TaTi3Si4 (Pmmm), -2.4% biaxial strain in the (100) plane | LDA | volume 13.9 Å³ per atom
GdOBr (P4/nmm) | PBEsol | volume 20.4 Å³ per atom